{"formula": "As1 La1 O1 Se2", "sg": "P4/nmm", "xc": "r2SCAN+rVV10", "heat of formation [eV/atom]": -1.73}
{"formula": "Ag1 P2 Sc1 Se6", "sg": "P-31c", "xc": "r2SCAN+rVV10", "heat of formation [eV/atom]": -0.63}
{"formula": "Cr1 O6 Te1 Y1", "sg": "P-31c", "xc": "r2SCAN+U", "heat of formation [eV/atom]": -2.41}
{"formula": "Hf2Ge0.75Si0.25", "sg": "I4/mcm", "case": "random alloy", "xc": "r²SCAN", "heat of formation [eV/atom]": -0.73}
{"formula": "CrxNi1−xB (x = 0.5)", "sg": "Cmcm", "case": "disordered solid solution", "xc": "r²SCAN", "heat of formation [eV/atom]": -0.28}
{"formula": "Hf1 N4 Sc5", "sg": "C2/m", "xc": "r²SCAN", "heat of formation [eV/atom]": -1.71}
{"formula": "HgSe0.619Te0.381", "sg": "P3221", "case": "random alloy", "xc": "r2SCAN+rVV10", "heat of formation [eV/atom]": -0.20}
{"formula": "Ag1 Fe2 Mo3 O12", "sg": "P-1", "xc": "r2SCAN+U", "heat of formation [eV/atom]": -1.73}
{"formula": "Bi1 Fe1 Ir1 O6", "sg": "P-31c", "xc": "r²SCAN", "heat of formation [eV/atom]": -1.03}
{"formula": "HfxTa1−xC (x = 0.233)", "sg": "Fm-3m", "case": "disordered solid solution", "xc": "r²SCAN", "heat of formation [eV/atom]": -0.80}
{"formula": "TiSe3", "sg": "P21/m", "xc": "r2SCAN+rVV10", "heat of formation [eV/atom]": -0.97}
{"formula": "NiAl1−xScx (x = 0.767)", "sg": "Pm-3m", "case": "disordered solid solution", "xc": "r²SCAN", "heat of formation [eV/atom]": -0.49}
{"formula": "HfxTi1−xS3 (x = 0.633)", "sg": "P21/m", "case": "disordered solid solution", "xc": "r2SCAN+rVV10", "heat of formation [eV/atom]": -1.30}
{"formula": "Ba3ZnIn", "sg": "Cmcm", "xc": "r2SCAN+rVV10", "heat of formation [eV/atom]": -0.31}
{"formula": "Er1 P4 Sm2 Y1", "sg": "P2/m", "xc": "r²SCAN", "heat of formation [eV/atom]": -1.85}
{"formula": "PbxSn1−xSe (x = 0.622)", "sg": "Fm-3m", "case": "disordered solid solution", "xc": "r2SCAN+rVV10", "heat of formation [eV/atom]": -0.58}